DFT results

restructured a-HfO2 with F after adsorption of 6.7 HF molecules per nm², removal of one surface atom as H2O(g), 1.20 nm² cell by rev-vdW-DF2//r2SCAN+rVV10 (remark: not checked against measurements; a rebuilt layer, which a real surface needn't reach; an upper bound; one patch of a glass that a learned potential made) -> removal energy of the most easily removed site found, with surface species providing any ligands 1.07 eV
Cl⁻ + TaH2Cl2⁺ ion-pair channel of gas-phase TaH2Cl3 under electron impact by B2GP-PLYP-D3(BJ)//ωB97X-D3(BJ) (remark: not checked against measurements) -> thermochemical threshold at 0 K 8.37 eV
α-cristobalite SiO2(101) with 2.4 OSiMe3 and 2.4 OH per nm², etch step (*O)Si(CH3)3 + H2O(g) → (*O)Si(CH3)2(OH) + CH4(g) (H2O replacing CH3), 1.63 nm² cell by rev-vdW-DF2//r2SCAN+rVV10 (remark: not checked against measurements; includes a rearrangement after desorption) -> energy change on desorption of the gaseous product -0.13 eV
bare Cu(111), ordered monolayer of the thiol C10H5F17S (R-SH → RS* + ½ H2, R = 1H,1H,2H,2H-perfluorodecyl), 3.04 molecules per nm², 1 per cell by BEEF-vdW on rev-vdW-DF2 geometries (remark: this kind of calculation missed its lab check; without the metal adatoms that real thiolates bind; such changes were mostly too negative) -> coating-induced work function change 0.21 eV
amorphous indium gallium zinc oxide with an atomic ratio of In:Ga:Zn = 3:1:2, Zn atom (bonded to 4 O; 2.28 Å from the defect) at interstitial H (charge -1; as a hydroxyl; nearest metals Zn at 2.3 Å, Ga at 2.4 Å, Zn at 2.7 Å, In at 2.8 Å and Ga at 2.8 Å) by r2SCAN (remark: such values missed their lab check; a learned potential made the glass; it may ionize in a larger cell; metals trap two of the electrons, and in HSE06 such forms are almost never as stable as charge +1; includes a lasting rearrangement of the glass) -> ⁶⁷Zn quadrupole coupling constant (C_Q) -21.2 MHz, electric-field-gradient (EFG) asymmetry η 0.23
isolated system of one neutral chlorine atom and one neutral potassium atom, lowest electronic state found, spin-unrestricted by scalar-relativistic r2SCAN -> net number of unpaired electrons at 0.15 Å 2, net number of unpaired electrons at 0.2 Å 4, net number of unpaired electrons at 0.25 Å 4, net number of unpaired electrons at 0.3 Å 2, net number of unpaired electrons at 0.35 Å 2, net number of unpaired electrons at 0.4 Å 2
c-In2O3, Al substitutional on In neighboring a C substitutional on O (Al_In–C_O), charge +4, C1 symmetry, local vibrational mode: the 5th highest of 7 found about its light atoms, mainly a stretch of O-Al by r2SCAN (remark: further local modes may be missing) -> fractional contribution to the mode's kinetic energy from the smaller contributor of 2 oxygen atoms 1.77 Å from the defect's aluminum 0.02, angle between ⟨110⟩ and the displacement of the defect Al atom 20 °
TiN (100), bare, reaction iPrOH → C3H7O* + H* (by C-H scission, on the surface's metal atoms; iPrOH = isopropanol), 1.16 nm² cell by rev-vdW-DF2//r2SCAN+rVV10 (remark: r2SCAN+rVV10 missed its lab check on barriers; its electronic state is in doubt) -> activation energy from the adsorbed state 1.83 eV